Crystal	Symmetry	Case	Functional	Result
Yb2FeAl3	R-3m	57Fe Mössbauer spectrum	r2SCAN meta-GGA	Fe isomer shift relative to α-Fe 0.17 mm/s; iron quadrupole splitting Δ -0.18 mm/s; EFG tensor eigenvalue V_zz for Fe -1.08 ×10²¹ V/m²; EFG asymmetry (Fe) 0.00; sphere-integrated spin moment of Fe 2.85 μB
FeSi	Pm-3m	57Fe Mössbauer spectrum	r2SCAN meta-GGA	Fe isomer shift relative to α-Fe 0.20 mm/s; iron quadrupole splitting Δ 0.00 mm/s
NbFeAs	F-43m	iron-57 Mössbauer spectra	r2SCAN meta-GGA	Fe isomer shift relative to α-Fe 0.02 mm/s; iron quadrupole splitting Δ 0.00 mm/s
FeNi3P2	Ibam	iron-57 Mössbauer spectra	r2SCAN meta-GGA	Fe isomer shift relative to α-Fe 0.13 mm/s; iron quadrupole splitting Δ -0.22 mm/s; EFG tensor eigenvalue V_zz for Fe -1.32 ×10²¹ V/m²; EFG asymmetry (Fe) 0.26
C20H16Br2Fe2	P21/c	57Fe Mössbauer spectrum	r2SCAN+rVV10	Fe isomer shift relative to α-Fe 0.40 mm/s; iron quadrupole splitting Δ 1.96 mm/s; EFG tensor eigenvalue V_zz for Fe 11.8 ×10²¹ V/m²; EFG asymmetry (Fe) 0.02
PaFeSi2	Pnma	iron-57 Mössbauer spectra	r2SCAN meta-GGA	Fe isomer shift relative to α-Fe 0.09 mm/s; iron quadrupole splitting Δ -0.72 mm/s; EFG tensor eigenvalue V_zz for Fe -4.07 ×10²¹ V/m²
FeCo15Ni4	P4/mmm	iron-57 Mössbauer spectra	r2SCAN meta-GGA	Fe isomer shift relative to α-Fe 0.01 mm/s; iron quadrupole splitting Δ -0.12 mm/s; EFG tensor eigenvalue V_zz for Fe -0.71 ×10²¹ V/m²; EFG asymmetry (Fe) 0.00; sphere-integrated spin moment of Fe 2.91 μB
Fr2ZnFe(CN)6	Fm-3m	iron-57 Mössbauer spectra	r2SCAN meta-GGA	Fe isomer shift relative to α-Fe -0.17 mm/s; iron quadrupole splitting Δ 0.00 mm/s
C17H10F5FeNO	P21	iron-57 Mössbauer spectra	r2SCAN+rVV10	Fe isomer shift relative to α-Fe 0.41 mm/s; iron quadrupole splitting Δ 1.93 mm/s; EFG tensor eigenvalue V_zz for Fe 11.3 ×10²¹ V/m²; EFG asymmetry (Fe) 0.37
C3H5F6FeN4O3P	P-1	iron-57 Mössbauer spectra	r2SCAN+rVV10	Fe isomer shift relative to α-Fe -0.09 mm/s; iron quadrupole splitting Δ -0.14 mm/s; EFG tensor eigenvalue V_zz for Fe -0.74 ×10²¹ V/m²; EFG asymmetry (Fe) 0.90
Ti3FeCu2Al3	P-62m	iron-57 Mössbauer spectra	r2SCAN meta-GGA	Fe isomer shift relative to α-Fe -0.51 mm/s; iron quadrupole splitting Δ 0.82 mm/s; EFG tensor eigenvalue V_zz for Fe 4.93 ×10²¹ V/m²; EFG asymmetry (Fe) 0.00